First-principles data

Crystal, System, Functional, Result
IrO2(110) surface without adsorbates, "recoil ejection of O from the surface, individual trajectory of oxygen recoiling perpendicularly outward from the very top of the slab, initial kinetic energy 5.914 eV, 2 O–Ir bonds to the surface, 0 K, 1.20 nm² cell", r²SCAN molecular dynamics, normal component of the O kinetic energy after 6.71 fs 4.22 eV; normal component of the O kinetic energy after 15.31 fs 2.28 eV; normal component of the O kinetic energy after 27.45 fs 1.04 eV; normal component of the O kinetic energy after 41.66 fs 0.54 eV; normal component of the O kinetic energy after 65.66 fs 0.31 eV
"Pt(111), with a quarter layer of O in fcc hollows (2×2)", "recoil ejection of O from the surface, individual trajectory of oxygen recoiling perpendicularly outward from the very top of the slab, initial kinetic energy 4.428 eV, 3 O–Pt bonds to the surface, 0 K, 1.07 nm² cell", r²SCAN molecular dynamics, normal component of the O kinetic energy after 7.76 fs 3.10 eV; normal component of the O kinetic energy after 18.26 fs 1.33 eV; normal component of the O kinetic energy after 34.55 fs 0.55 eV; normal component of the O kinetic energy after 55.55 fs 0.28 eV